Compound; Space group; Case; Functional; Remark; Result
additional rhodium atom in the amorphous La₂Si₂O₇ matrix; -; total charge -1, EF halfway between the band edges, sample mean over cells with the metal at each cell's lowest-energy site; DFT-r2SCAN; "not checked against measurements; a learned potential made the glass"; "heat of solution relative to bulk Rh 3.09 eV; insertion energy relative to an isolated Rh atom -2.31 eV"
the aqueous half-reaction [VOF3(HF)(H2O)] + e⁻ ⇌ [VF4(OH)(H2O)]⁻; -; -; PBE0-D3(BJ)/SMD//B3LYP-D4 with no outer waters and a literature proton hydration energy; "the same calculation in ωB97M-V/SMD missed its lab check; the method's mean absolute error on like measurements is 0.38 V"; standard reduction potential vs. SHE 1.15 V
hexagonal cobalt; P6₃/mmc; close-packed steps, alternately of type A and type B, between (0001) terraces, not reconstructed, height of one monolayer; r2SCAN+rVV10 on rescaled PBEsol geometries; this method missed its lab check; formation energy per unit step length extrapolated to the non-interacting step limit from terrace widths between 4.3 and 10.6 Å 195.5 meV/Å
diffusion of the pair of substitutional O and a vacancy on N sites along the Σ5 (210)[001] symmetric tilt grain boundary in rock-salt TiN; -; -; RPBE; not checked against measurements; segregation energy relative to the same defect in bulk TiN (negative = favourable) -0.30 eV
the reaction Ni(iPr-amd)2(g) + Al(C2H5)3(g) → NiAl(s) + 2 CH3CH(CH3)NC(CH3)NC(CH3)CH3(g) + 3 C2H4(g) + 5/2 H2(g); -; iPr-amd: N,N'-diisopropylacetamidinate; r2SCAN+rVV10//rev-vdW-DF2; this method missed its lab check, putting depositions too far uphill; "reaction energy (electronic) 2.68 eV; reaction Gibbs energy at 200 °C with all gaseous species at partial pressures of 1 bar -1.88 eV; reaction Gibbs energy at 300 °C with all gaseous species at partial pressures of 1 bar -2.67 eV; reaction Gibbs energy at 400 °C with all gaseous species at partial pressures of 1 bar -3.46 eV"
trigonal Ni₂Al₃; P3̄m1; vacancy-mediated migration of copper, substitutional on the Ni site, paired with V_Ni; optB86b-vdW on r2SCAN geometries; "not checked against measurements; activation energies built on it missed their lab check"; "barrier to migration parallel to the (001) plane 2.65 eV; upper bound on the migration barrier for three-dimensional diffusion 2.66 eV; energy of the highest solute–vacancy exchange transition state above the lowest-energy solute–vacancy pair 1.84 eV"
bixbyite indium(III) oxide; -; bromine on the oxygen site (Br_O), spin-polarized, total moment 0 μB at charge state +3 and 1 μB at charge state +2; DFT-r2SCAN; "one charge would lose its carrier to a band; from an extrapolated curve; such values missed their lab check"; "lattice relaxation energy in charge state +3, starting from the relaxed structure of charge state +2 2.00 eV; dimensionless Huang–Rhys coupling constant S for the defect relaxing in charge state +3 from its charge +2 geometry 69"
single titanium atom on the (110) face of rhodium; -; -; transition-state theory on RPBE with PBEsol's prefactor; "the same calculation in r2SCAN+rVV10 missed its lab check on barriers; the adatom is metastable, as it's lower once it enters or rearranges the surface"; "single-path hopping rate in the second most favorable direction at 25 °C 2.4e-07 s⁻¹; single-path hopping rate in the second most favorable direction at 100 °C 0.0014 s⁻¹; single-path hopping rate in the second most favorable direction at 250 °C 27 s⁻¹; single-path hopping rate in the second most favorable direction at 400 °C 6400 s⁻¹"
Ca:HfO₂ in the antipolar Pbca phase, 6.25 cation% Ca, with compensating V_O on 3.12% of O sites; -; epitaxially strained to the (111) plane of the polar phase at 0% biaxial strain, in its own lowest-energy orientation, single Hf₃₀Ca₂O₆₂ SQS; DFT-PBEsol; not checked against measurements; calculated VBM–CBM gap (counting any defect levels) 3.73 eV
the gas-phase oxidative addition CoCl2 + CH3CH2I → Co(C2H5)Cl2I; -; -; r2SCAN-D4//ωB97X-D3(BJ); "the same calculation in ωB97M-V missed its lab check on activation energies; the saddle lies below the product; backside and radical paths weren't searched"; ΔH‡(298 K) from separated reactants on the quartet surface -9.9 kJ mol⁻¹
bilayer of GaSe-type GaInS2 (S-Ga-In-S from the bottom) on ZrS2 midway between AbC AbbA and AbC BccB stacking; -; registry given bottom first, anions in caps, strained to a shared lattice constant a; DFT (LDA); not checked against measurements; "energy relative to AbC AbbA stacking 27.69 meV per unit cell; interlayer distance between facing atomic planes 3.000 Å; dipole potential step (upper vacuum relative to lower vacuum) -328.0 mV"
reconstructed alpha-cristobalite SiO₂(101) slab with NH₂, 3.7 HCl per nm² adsorbed; -; 1.63 nm² supercell; r2SCAN+rVV10; the surface is metastable, as it has a lower form; mean Bader charge (added Cl held by hydrogen bonds alone) -0.78 e
hydrogen-passivated Si₀.₅Ge₀.₅(100)-2×1 surface with a single H bonded to every dimer atom; -; etch step (*Si)2(*SiH)Ge(OH) + H2O(g) + H2O(g) → (*Si)2Ge(OH)2 + *SiH2 + H2O(g) (H2O breaking the Ge-Si dimer bond, with a second H2O as the proton's relay), at the Ge atom initially bonded to one O (1.81 Å) and three Si (2.40, 2.41, 2.46 Å), 2.46 Å bond cleaved, 1.22 nm² surface cell; r2SCAN+rVV10; one random arrangement of the alloy; "zero-point energy correction to the co-adsorption energy of the two reactant molecules 0.20 eV; change in zero-point energy from isolated reactants to isolated products 0.00 eV"
HfO₂ in the tetragonal P42/nmc phase with 6.25% barium and 12.5% niobium substitution on the cation sublattice; -; zero pressure, one Hf₂₆Nb₄Ba₂O₆₄ SQS; DFT-r2SCAN; "the same calculation in r2SCAN+rVV10 missed its lab check; the tetragonal cell is distorted, and is tetragonal only on average"; energy difference from the polar Pca2_1 phase, E − E(Pca2_1) -0.8 meV per formula unit
SiO₂ on (110)-oriented Si; -; "Si atom (bonded to 4 O at 1.59 to 1.63 Å; bonded to the added O; 4.3 Å into the amorphous SiO2 from the interface) at a Si dangling bond (backed by three O) with added OH (charge 0; 4.5 Å into the amorphous SiO2 from the interface) in a stack"; HSE06 ΔSCF; "atoms' shifts narrowly missed their lab check; one small model of the interface; the frozen core made Si's shifts 12% too large in test molecules"; Si 2p core-level shift relative to the same atom in the defect-free structure 0.26 eV
baddeleyite-type hafnia; -; indium on the hafnium site complexed with an interstitial lithium atom (In_Hf–Liᵢ), charge -1, spin 1/2, about C1 symmetry, nucleus: Hf with 7 O at 2.07 to 2.24 Å and 1 Li at 2.53 Å, with the most spin; DD-PBE0 on HSE06 geometries; this charge is never the stable one; net unpaired spin inside the atomic Voronoi polyhedron 0.297 electrons